Simulation summary

Calculations on a free-standing (111) film of 3 cation layers cut from polar orthorhombic (Pca21) Hf0.5Zr0.5O2 (polar axis c, Hf and Zr in alternate planes, with 4 H2O taken up on each face and 1 × (H⁺ taken off on the positive face and H⁺ added on the negative face) per 45 Å² cell) with one-shot HSE06 on r²SCAN+rVV10 orbitals and geometries (remark: not checked against measurements; some molecules are loosely bound and turn easily; sensitive to the arrangement of H; the k-mesh can miss a band edge) yield an E_ea relative to the bulk conduction-band edge (positively polarised face) of 1.20 eV and an electron affinity (EA) based on the bulk conduction band edge, on the face with negative polarisation charge of 0.35 eV. Calculations on the reaction Ta(N(CH3)2)5* → Ta(CH3NCH2)(N(CH3)2)4* + H* on Si-terminated TaSi2(10-12) with harmonic transition-state theory on r²SCAN+rVV10//rev-vdW-DF2 (remark: the same calculation in rev-vdW-DF2 missed its lab check on barriers; the barrier may be too low, as DFT didn't follow the whole path) yield a log10 of the forward rate coefficient in s⁻¹ at 200 °C of 11.0, a log10 of the forward rate coefficient in s⁻¹ at 300 °C of 11.5, a log10 of the forward rate coefficient in s⁻¹ at 400 °C of 11.8, a log₁₀(k_−1/s⁻¹), reverse step, per site with θ = 1 for each reacting adsorbate, T = 300 °C of 8.1 and a log10 of the probability of reaction per surface impingement from the gas at 300 °C of 0.0. With r²SCAN ΔSCF on r²SCAN+rVV10 geometries, we obtain for a C atom (bonded to 2 O and C) of intact adsorbed acetic acid on Mo(110), with half a layer of O in threefold hollows (2×1) (coverage 0.89 per nm²) a BE(C 1s) relative to the Fermi edge with single-line experimental calibration of 287.67 eV. With CCSD(T)//ωB97X-D3(BJ), we obtain for the gas-phase ligand exchange Cu(Me-amd) + AlCl3 → CuCl + Al(Me-amd)Cl2 (Me-amd: N,N'-dimethylacetamidinate) (remark: not checked against measurements) a ΔH_rxn at 298 K of -128.9 kJ mol⁻¹.